DFT results

According to r2SCAN+rVV10, a shorted capacitor of tetragonal (P4mm) PbTiO3 (001) between Co-ended CoAl(001) electrodes (16 cation planes thick, ending in TiO2 below and PbO above, CsCl-type CoAl strained to fit the film, abrupt single-domain model, polarized toward the top interface, planes counted from the interface that the polarization points away from) (remark: not checked against measurements) has an out-of-plane polar off-centering of cations relative to anions in cation plane 13 of 0.27 Å, an out-of-plane polar off-centering of cations relative to anions in cation plane 14 of 0.33 Å, an out-of-plane polar off-centering of cations relative to anions in cation plane 15 of 0.30 Å and an out-of-plane polar off-centering of cations relative to anions in cation plane 16 of 0.04 Å.